DFT results

amorphous HfO2 with 6.7 OH per nm², reaction O-H* + AlMe2(OiPr) → O-AlMe(OiPr)* + CH4 (AlMe2(OiPr) = isopropoxodimethylaluminium), 1.19 nm² cell
functional: rev-vdW-DF2//r2SCAN+rVV10
remark: r2SCAN+rVV10 missed its lab check on barriers; includes a rearrangement of the surface; one patch of a glass that a learned potential made
activation barrier (from the adsorbed state): 0.86 eV

chlorine-terminated Ge(111) surface, reaction PH3(g) + Cl* → PH2* + HCl(g) (exchange with a surface group; the two bonds swap partners) at a surface Ge atom, 1.25 nm² cell
functional: HSE06-D3(BJ)//r2SCAN+rVV10 with a CCSD(T) cluster correction
remark: not checked against measurements; a higher saddle may lie on the way; the saddle covers only a later part of the step
activation barrier (from the adsorbed state): 1.57 eV
transition-state energy (relative to the separated reactants): 1.43 eV
reverse barrier (from the adsorbed products): 1.55 eV
overall barrier (largest rise from any state to a later one, desorption included): 1.57 eV

a-Si3N4 slab terminated by NH2 (4.3 nm⁻²) and NH (4.3 nm⁻²), reaction N-H* + Hf(OtBu)4 → N-Hf(OtBu)3* + tBuOH (Hf(OtBu)4 = tetrakis(tert-butoxo)hafnium) at a full inhibitor layer of acetylacetone (enol) (bound by Hacac + NH2* → C5H7O2* + NH3; 3.4 per nm²), less one molecule per cell,, 1.16 nm² cell
functional: HSE06-D3(BJ)//r2SCAN+rVV10
remark: not checked against measurements; a higher saddle may lie on the way; crowded by its periodic images; its edge-sharing tetrahedra may be unusually reactive; one patch of a glass that a learned potential made; the slab has a lower form
activation barrier (from the adsorbed state): 4.24 eV

Si(001) 2×1 surface without co-adsorbates, reaction Cl* + H* → HCl(g) (recombinative desorption) at neighbouring atoms of two dimers in one row (Si-Cl and Sn-H), 2.36 nm² cell
functional: rev-vdW-DF2//r2SCAN+rVV10
remark: r2SCAN+rVV10 missed its lab check on barriers; a state with two lone dangling bonds may have a lower, spin-polarized form; the saddle may be that of another motion
activation barrier: 1.38 eV
reverse barrier (from the adsorbed products): 0.00 eV
overall barrier (largest rise from any state to a later one, desorption included): 1.44 eV

Si(001)-2x1:Cl, reaction GeH2(g) + Cl* → GeH2Cl* (insertion in a surface bond) at a surface Ge atom next to Si, 2.36 nm² cell
functional: ωB97M-V//r2SCAN+rVV10
remark: not checked against measurements; a barrierless path may exist
activation barrier (from the adsorbed state): 0.18 eV
transition-state energy (relative to the separated reactants): -0.30 eV
reverse barrier: 1.77 eV
overall barrier (largest rise from any state to a later one): 0.18 eV

methylated amorphous SiO2 as a model for SiOCH, with 2.8 Si–CH3 nm⁻² and 1.4 OH nm⁻², reaction MeSO3H → O3SMe* + H* (by O-H scission, opening one of the surface's Si-O bonds; MeSO3H = methanesulfonic acid), 1.45 nm² cell
functional: optB88-vdW//r2SCAN+rVV10
remark: r2SCAN+rVV10 missed its lab check on barriers; one patch of a glass that a learned potential made; the slab may have a lower form
activation barrier (from the adsorbed state): 1.54 eV
transition-state energy (relative to the separated reactants): 0.44 eV

silicon (100)-(2×1) with a single hydrogen on each dimer atom, etch step (*Si)SiCl3 → *SiCl + SiCl2(g) (SiCl2 leaving; once the site has reacted with 2 HCl), 1.18 nm² cell
functional: ωB97M-V//r2SCAN+rVV10
remark: r2SCAN+rVV10 missed its lab check on barriers
activation barrier: 1.62 eV
reverse barrier (from the adsorbed products): 0.26 eV
overall barrier (largest rise from any state to a later one, desorption included): 1.76 eV

AlN(10-10) facet whose top Al atoms each carry one NH2 and whose top N atoms each carry one H, etch step *Al + *NH2 + HF(g) → *Al-F + NH3(g) (HF turning NH2 into NH3), 0.93 nm² cell
functional: HSE06-D3(BJ)//r2SCAN+rVV10
remark: not checked against measurements; a higher saddle may lie on the way; the saddle covers only a later part of the step
activation barrier (from the start of the path): 0.62 eV
transition-state energy (relative to the separated reactants): -0.41 eV